Calculated properties

According to HSE12, Pb2CdSnSe4(11-20) in R3m (8.4 Å slab) has an EA of 3.34 eV.
According to HSE12s+SOC, a (001) film of Lu2ZrO5 (about 11 Å thick (on the ordered crystal's own axes), with Sc for the outermost Lu) has an EA of 1.26 eV.
According to DFT-r2SCAN, the (100) surface of CsNaHgTe2 in I-4m2 (11.9 Å film) has an EA of 3.51 eV.
At the DFT (LDA) level, KGeF3(1 0 0) in P21/m (13.5 Å slab) shows an EA of 1.75 eV.
According to DFT-HSE06, the (100) surface of Na2ZnPH in P21/m (6.0 Å film) has an EA of 1.07 eV.
According to DFT-PBEsol, the (11-20) surface of BaCaS2 in P63/mmc (10.4 Å film) has an EA of 1.85 eV.
At the HSEsol level, AgZnPO4(1 0 0) in I-4 (5.1 Å slab) shows an EA of 4.01 eV.
At the DFT-PBEsol level, Ca2PN3(0 0 1) in Cmce (5.6 Å slab) shows an EA of 1.88 eV.
According to TASK, ordered Ga0.2Al0.8Sb(1 0 0) in I-4m2 (4.4 Å slab) has an EA of 3.22 eV.
According to DFT (LDA), Ca3STe2(10-10) in P63/mmc (7.3 Å slab) (remark: doubtful: the cells may differ in a second way, such as a distortion that only some of them made, so their differences needn't come from the stated change) has an EA of 3.67 eV.
According to DFT-HSE06, LiMnF4(1 1 0) in P21/c (8.5 Å slab) has an EA of 4.83 eV.
Experimentally, V2O5 (Pmmn) has an electron affinity of 6.46 eV. According to HSE06+D3, a sheet of V2O5 in C2/m (1 layer) has an EA of 6.21 eV.
According to DFT (LDA), BaCaZnBi2(1 0 0) in Cmc21 (9.5 Å slab) has an EA of 2.96 eV.
At the HISS level, the (100) surface of Na2PdSe2 in Cmc21 (3.7 Å film) shows an EA of 2.47 eV.
At the WC level, ordered In0.2Al0.8P0.2Sb0.8(1 0 0) in I-4 (14.4 Å slab) shows an EA of 4.29 eV.
According to DFT-r2SCAN, KClF2(11-20) in R-3m (13.0 Å slab) has an EA of 3.13 eV.